{"formula": "AuLa5Pd2", "sg": "I4/mcm", "case": "neutral missing Au atom, 32-atom host supercell, chemical potentials taken from the elemental phases", "xc": "HSE06 hybrid DFT", "remark": "doubtful: it includes the strain energy of another functional's geometry", "formation enthalpy [eV]": 2.28}
{"formula": "B4P2AsSb", "sg": "R3m", "case": "neutral Sb vacancy, 72-atom cell, from the pure elements", "xc": "HSE06 hybrid DFT", "remark": "doubtful: it includes the strain energy of another functional's geometry", "formation enthalpy [eV]": 3.46}
{"formula": "CdIn2O6Sn", "sg": "R3", "case": "neutral missing O atom (site 1 of 2), 30-atom host supercell, chemical potentials taken from the elemental phases", "xc": "HSE06 hybrid DFT", "remark": "doubtful: it includes the strain energy of another functional's geometry", "formation enthalpy [eV]": 3.89}
{"formula": "Mg14SnY", "sg": "P-6m2", "case": "neutral Y-on-Mg antisite defect (next to 10 Mg and 2 Y), 32-atom host supercell, chemical potentials taken from the elemental phases", "xc": "MACE-MPA-0 (machine-learned potential)", "formation enthalpy [eV]": 0.08}
{"formula": "Cu3NbSe3Te", "sg": "R3m", "case": "neutral Se-on-Te antisite defect, 32-atom host supercell, chemical potentials taken from the elemental phases", "xc": "optB88-vdW", "remark": "doubtful: it includes the strain energy of another functional's geometry", "formation enthalpy [eV]": -0.45}
{"formula": "HfMgO7Ti2", "sg": "C2", "case": "neutral missing Ti atom, 33-atom host supercell, chemical potentials taken from the elemental phases", "xc": "HSE06 hybrid DFT", "formation enthalpy [eV]": 16.39}
{"formula": "Mg3S5Se3Zn5", "sg": "P3m1", "case": "neutral missing Se atom (site 1 of 3), 64-atom host supercell, chemical potentials taken from the elemental phases", "xc": "PET-OMat-S (machine-learned potential)", "formation enthalpy [eV]": 3.38}
{"formula": "O6PbSrTe", "sg": "P312", "case": "neutral O self-interstitial, 27-atom host supercell, chemical potentials taken from the elemental phases", "xc": "GGA-PBEsol", "formation enthalpy [eV]": 1.21}
{"formula": "Y4Sc3InN8", "sg": "R3m", "case": "neutral N vacancy (site 5 of 8), 48-atom cell, from the pure elements", "xc": "MACE-MPA-0 (machine-learned potential)", "formation enthalpy [eV]": 3.03}
{"formula": "CGe6", "sg": "R3m", "case": "neutral missing Ge atom (site 4 of 12), 42-atom supercell, C-rich conditions", "xc": "r2SCAN meta-GGA", "formation enthalpy [eV]": 2.48}
{"formula": "AgCa2Y", "sg": "P4mm", "case": "neutral missing Ag atom, 32-atom host supercell, chemical potentials taken from the elemental phases", "xc": "SevenNet-0 (machine-learned potential)", "formation enthalpy [eV]": 1.11}
{"formula": "Ga6Ge5", "sg": "R-3c", "case": "neutral missing Ge atom (6-fold site), 44-atom supercell, Ga-rich conditions", "xc": "SCAN", "remark": "doubtful: it includes the strain energy of another functional's geometry", "formation enthalpy [eV]": 1.41}
{"formula": "As2BeGeNa2", "sg": "P3m1", "case": "neutral missing As atom (next to 3 Ge), 54-atom host supercell, chemical potentials taken from the elemental phases", "xc": "AM05", "remark": "doubtful: it includes the strain energy of another functional's geometry", "formation enthalpy [eV]": 2.06}
{"formula": "Al3As2InP2", "sg": "P3m1", "case": "neutral missing As atom (next to 3 Al and 1 In), 72-atom host supercell, chemical potentials taken from the elemental phases", "xc": "r2SCAN+D4", "remark": "doubtful", "formation enthalpy [eV]": 4.26}
{"formula": "AlAsN2Ti4", "sg": "P-6m2", "case": "neutral Al self-interstitial, 32-atom host supercell, chemical potentials taken from the elemental phases", "xc": "GGA-PBEsol", "formation enthalpy [eV]": 2.19}
{"formula": "AuPt", "sg": "P6_3/mmc", "case": "neutral missing Pt atom, 48-atom supercell, Pt-rich conditions", "xc": "vdW-DF3-opt2", "remark": "doubtful: it includes the strain energy of another functional's geometry", "formation enthalpy [eV]": 1.31}